Calculated properties

optB88-vdW//r2SCAN+rVV10 predicts that the reaction O-H* + ZrCp(NMe2)3 → O-Zr(C5H5)(NMe2)2* + HNMe2 (ZrCp(NMe2)3 = (cyclopentadienyl)tris(dimethylamido)zirconium) at a full inhibitor layer of butanethiol (bound by BuSH + OH* → C4H9S* + H2O; 3.3 per nm²) on amorphous HfO₂ surface bearing 6.7 OH groups per nm² (lateral cell area: 1.19 nm²) (remark: not checked against measurements; a surface atom is drawn up, over an unknown barrier; from a constrained structure, not a true saddle; one patch of a glass that a learned potential made) has an energy of the transition state with respect to the separated reactants of 0.52 eV and an activation barrier from the adsorbed state of 1.62 eV.
r2SCAN+rVV10 gives the reaction Ru(tmm)(CO)3 → Ru(tmm)(CO)2* + CO (Ru(tmm)(CO)3 = tricarbonyl(trimethylenemethane)ruthenium) on TiN(111) fully covered by NH groups sitting where the next N atoms would be (lateral cell area: 0.93 nm²) (remark: this method missed its lab check on barriers) an activation barrier from the adsorbed state of 1.71 eV and an energy of the transition state with respect to the separated reactants of 1.20 eV.
rev-vdW-DF2//r2SCAN+rVV10 predicts that the reaction [C6H6N]* + MoCl5 → Cl* + [C6H6N]MoCl4* at a full inhibitor layer of aniline (bound by aniline → C6H6N* + ½ H2; 3.7 per nm²) on bare copper(110) (lateral cell area: 1.08 nm²) (remark: not checked against measurements; a lower path may exist; an unconfirmed saddle) has an energy of the transition state with respect to the separated reactants of -0.21 eV.
transition-state theory on rev-vdW-DF2//r2SCAN+rVV10 gives bis(ethylcyclopentadienyl)ruthenium adsorbed on a full inhibitor layer of butylsilane (bound by SiH3(nBu) → SiC4H10* + H2; 6.3 per nm²) on bare Ru(0001) (1.57 nm² cell, gas at 10 Pa) (remark: not checked against measurements; the reference layer relaxed to a lower form; with estimated vibrations) a log10(equilibrium coverage) of the molecularly adsorbed species at 250 °C, as a fraction of sites and with reactions neglected of -9.2.